DFT results

[r²SCAN+rVV10] amorphous SiO₂ with a surface OH density of 4.1 nm⁻², band of the antisymmetric Si-C stretch of CH3 bonded to Si (mixed with the skeletal bend at Si bonded to two C and two O; rock of CH3 bonded to Si; one mode per cell) at the reacting site after the step O-H* + SiMe3(OMe) → O-SiMe2(OMe)* + CH4, simulation cell of 1.5 nm² (remark: such values missed their lab check in r2SCAN+rVV10; one small patch, and a learned potential made the glass; the product may have lower forms): harmonic frequency ω = 823 1/cm, harmonic frequency with H replaced by D = 740 1/cm